Task: estimate the r2SCAN+U result for monoclinic MnH2P2O7 in #15.
Answer: magnetic moment 0.00 μB per atom

Q: What does r2SCAN+U give for monoclinic CuMnVO6 in #11?
A: The volume is 11.9 Å³ per atom.

Task: estimate the r2SCAN result for MnHg7O2 in C2/m.
Answer: largest atomic moment 2.99 μB, magnetisation 0.00 T, size of the spin polarisation at Fermi level 0.0 % and lead of parallel spins over the best other order -10 meV per magnetic atom

Q: What does r2SCAN give for rhombohedral Rb3Ba in #166?
A: The magnetic moment is 0.00 μB per atom.

Task: estimate the r2SCAN result for tetragonal YFeCoGe2 in #119.
Answer: formation energy -0.48 eV per atom

Q: What does r2SCAN give for Ag4NiO2F in R-3m (remark: the magnetic order is undecided)?
A: The largest atomic moment is 1.02 μB, the magnetisation is 0.00 T, the size of the spin polarisation at Fermi level is 0.0 % and the lead of parallel spins over the best other order is -2 meV per magnetic atom.

Q: What does HSE06+D3 give for rhombohedral Ti2Zn in #166 (without spin polarization)?
A: The formation energy is -0.03 eV per atom.

Q: What does spin-polarised G0W0@HSE06 (with PBE+U's spin-orbit coupling added) give for rhombohedral AgCoF3 in #148 (start: HSE06)?
A: The band gap by G0W0 from HSE06 with spin-orbit coupling is 4.36 eV, the splitting of the conduction edge between the spins by G0W0 from HSE06 with spin-orbit coupling is 0.13 eV and the margin from the conduction edge up to the lowest empty d level by G0W0 from HSE06 with spin-orbit coupling is 2.70 eV.

Task: estimate the r2SCAN result for tetragonal U2RuGa8 in #123.
Answer: formation energy -0.43 eV per atom

Q: What does r2SCAN give for tetragonal Ce3Ga2B12 in #139?
A: The formation energy is -0.53 eV per atom.

Q: What does PBE give for rock-salt CsF?
A: The magnetic moment is 0.00 μB per atom.

Q: What does r2SCAN give for VOs2 in Pnma?
A: The formation energy is -0.13 eV per atom.

Q: What does r2SCAN give for Li2MgPtSi in R3m?
A: The formation energy is -0.46 eV per atom.

Task: estimate the r2SCAN result for hexagonal Th2ZrS6 in #189.
Answer: bulk modulus 117 GPa

Task: estimate the r2SCAN+U result for monoclinic MnFeRe2O8 in #8.
Answer: magnetic moment 0.00 μB per atom

Task: estimate the r2SCAN result for orthorhombic Rb2ReOF4 in #63.
Answer: volume 19.0 Å³ per atom

Q: What does r2SCAN+rVV10 give for half-Heusler ScPtSb in F-43m?
A: The volume is 21.1 Å³ per atom.

Task: estimate the r2SCAN result for cubic KBaNb2O6 in #225.
Answer: magnetic moment 0.00 μB per atom

Task: estimate the r2SCAN+rVV10 result for ZnGa2Se4 in P-42m.
Answer: magnetic moment 0.00 μB per atom

Q: What does r2SCAN+rVV10 give for monoclinic Na2RuO3 in #12?
A: The calculated least direct gap is 0.71 eV.

Q: What does r2SCAN give for tetragonal Ba10O in #81?
A: The largest atomic moment is 0.06 μB, the magnetisation is 0.03 T and the size of the spin polarisation at Fermi level is 33 %.

Q: What does r2SCAN give for Zr9Ni2P4 in P4/mbm?
A: The formation energy is -1.07 eV per atom.

Task: estimate the r2SCAN+rVV10 result for monoclinic KPt2Bi2 in #11.
Answer: magnetic moment 0.00 μB per atom

Q: What does r2SCAN+U give for rhombohedral NiSiO3 in #148?
A: The volume is 8.7 Å³ per atom.